Simulation summary

| crystal | space group | case | experiment | method | remark | ionization potential [eV] |
|---|---|---|---|---|---|---|
| MgLu2TiO6(11-20) slab | R-3 | 8.1 Å slab | - | DFT-PBEsol | - | 6.13 |
| Li3BrI2(100) slab | Imm2 | 10.9 Å slab | - | HSE12s | - | 7.31 |
| NaLi4NBr2 | R-3m | (11-20) surface, 9.5 Å film | - | MGGAC | - | 3.63 |
| Cu2ZnSnSeTe3(010) slab | Cm | 4.2 Å slab | - | DFT (r2SCAN) | - | 5.45 |
| RbLiZnO2(100) slab | C2/m | 14.3 Å slab | - | DFT (r2SCAN) | - | 2.89 |
| W5S7Se3 | Cm | sheet, 1 layer | - | rVV10 | doubtful | 5.54 |
| Mg4SeTe3(11-20) slab | R3m | 4.5 Å slab | - | DFT-PBEsol | - | 6.08 |
| Sr2CdO3(100) slab | Immm | 10.6 Å slab | - | DFT (r2SCAN) | - | 3.66 |
| RbGeO6I(11-20) slab | P312 | 7.6 Å slab | - | DFT (LDA) | - | 6.34 |
| TaMo3ReS10 | - | W substituting for Mo (site 3 of 3) in a sheet, 1-in-6 replacement | - | optB88-vdW | - | 5.50 |
| MgCd2Se3 | Imm2 | (010) surface, 19.2 Å film | - | N12 | - | 5.71 |
| KAuSe | Cmcm | (010) surface, 12.2 Å film | - | hybrid DFT (HSE06) | - | 4.91 |
| InSn2Sb(110) slab | I-42d | 4.6 Å slab | - | mBEEF | - | 4.49 |
| TiSiO4 | - | (010)-cut slab, ~9 Å thick, indexed on the ordered crystal's axes, outermost O replaced by S | - | DFT-PBEsol | - | 6.50 |
| AlGeTe3 | - | ultrathin sheet | - | DFT (r2SCAN) | - | 5.56 |
| Bi5SbS3Te6 | - | sheet | - | DFT (LDA) | doubtful | 5.38 |
| CuAl2Se3I(010) slab | Cm | 5.8 Å slab | - | rev-vdW-DF2 | - | 5.04 |
| InAl3N2As2(11-20) slab | P3m1 | 7.3 Å slab | - | DFT (r2SCAN) | - | 5.18 |
| W2MoS4Te2 | Cm | ultrathin sheet, 1-layer | - | rev-vdW-DF2 | doubtful | 4.97 |
| Sr2FeNbO6(010) slab | P2_1/c | 11.1 Å slab | - | GAM | not the ground state | 5.06 |
| SrMnZrN3 | - | (110)-cut slab, ~9 Å thick, indexed on the ordered crystal's axes, outermost Sr replaced by Ba | - | DFT (r2SCAN) | doubtful | 2.52 |
| Cs3H2F(100) slab | I4/mmm | 6.5 Å slab | - | DFT (r2SCAN) | - | 2.83 |
| In2BP3(100) slab | I-4m2 | 3.7 Å slab | - | sX-LDA | - | 4.98 |
| SiC | R3m | ultrathin sheet, 1-layer | SiC (phase not stated): ionisation energy = 6.5 eV (approximate value) | TASK | - | 5.15 |